Computed values

| Compound | Symmetry | System | Theory | Remark | Result | experimental value |
|---|---|---|---|---|---|---|
| ScRhCu2 | P4/mmm | - | r²SCAN | - | volume 13.9 Å³/atom | - |
| In2BiS | R-3m | - | r²SCAN | doubtful: it relaxed to a cell whose proportions differ from the given one's by over 8% | volume 26.4 Å³/atom | - |
| Ta2Au | I4/mcm | - | r²SCAN | - | volume 18.1 Å³/atom | - |
| CsZnAs | C2/m | at 4 GPa | HSE06 | - | computed smallest direct gap 1.816 eV | - |
| MoRu2RhAl2 | P4mm | - | PET-OMat-S (machine-learned potential) | - | formation energy -0.52 eV/atom | - |
| NiCuS2 | P-4m2 | - | r2SCAN+rVV10 | - | formation energy -0.26 eV/atom | - |
| A15 Mo3Pt | Pm-3n | - | r²SCAN | - | density 12.92 g/cm³; mean distance to the nearest neighbour 2.568 Å; lattice constant a 4.989 Å; mean distance from Pt to its 12 nearest neighbours 2.789 Å | a = 4.987 Å |
| TlSiS3 | P-31m | +1.5% (0001) biaxial strain, out-of-plane dimension fixed | vdW-DF3-opt1 | without LO-TO splitting | highest zone-center phonon frequency 503 cm-1 | - |
| ZnGa2Se3Te | P1 | - | GGA-PBEsol | - | volume 25.1 Å³/atom | - |
| RbLi2Bi | Fm-3m | - | r²SCAN | - | volume 26.8 Å³/atom | - |
| GeSi9 | R3m | - | GGA-PBEsol | - | hole mass (harmonic mean over directions) 0.206 m_e; shear modulus (Hill average) 60.66 GPa; Young's modulus (Hill average) 149.0 GPa; elastic constant C11 179.7 GPa; elastic constant C12 51.81 GPa | - |
| CsTlInNbTe4 | I222 | - | PBE0 | - | computed band gap 2.45 eV | - |
| Ti2TaVC4 | P2/m | - | PET-OMat-S (machine-learned potential) | without LO-TO splitting | highest zone-center phonon frequency 756 cm-1 | - |
| MgRuIrSn | Imm2 | - | GGA-PBEsol | - | computed band gap 0.00 eV | - |
| scandium oxide bromide | P4/nmm | - | GW (G0W0@r2SCAN) | - | computed smallest direct gap 6.364 eV | - |
| Pb2HgS2Se | P1 | - | HSE06 | - | highest zone-centre vibration of the computed cell 268.7 cm⁻¹ | - |